Computed values

Crystal & Space group & Case & Method & Remark & Result \\
\hline
tetragonal ordered Hf₀.₅Ti₀.₅N & P4/nmm & - & PET-OMAD-S (machine-learned potential) & - & elastic stiffness constant C44 106.6 GPa; Poisson's ratio (Hill) 0.249; longitudinal wave speed cL in a polycrystal 6.654 km/s; polycrystalline transverse sound velocity 3.845 km/s; Debye temperature derived from elastic moduli 580.5 K \\
Hf₃SeS₄Te & - & isolated sheet & PBE0@PBE & - & VBM depth below vacuum 6.55 eV \\
orthorhombic TaRhTe₄ & Pmn2₁ & isolated sheet, number of layers: 2 & PBE & doubtful & density of states within about 0.2 eV of the Fermi energy 0.170 states/eV per atom \\
monoclinic In₂GaSb₂As & Cm & (010)-oriented surface, slab thickness = 9.0 Å & HSEsol & - & VBM depth below vacuum 5.09 eV \\
orthorhombic ordered Si₁.₅Ge₀.₅C & Imm2 & (100)-oriented surface, slab thickness = 8.0 Å & r²SCAN & - & electron affinity χ 5.00 eV \\
trigonal Mg₆O₄SeS & P3̄m1 & Bi-for-S substitution (Bi_{S}), 1 in every 4 substituted & LDA & - & density of states within about 0.4 eV of the Fermi energy 0.087 states/eV per atom \\
cubic Ba₂AgSb & Fm3̄m & (110)-oriented surface, slab thickness = 8.9 Å & PET-MAD-S 1.6 (machine-learned potential) & - & surface energy γ 0.50 J/m² \\
MgGeP2 & I-42d & (110) surface, 4.1 Å film & PBEsol & - & VBM depth below vacuum 5.52 eV \\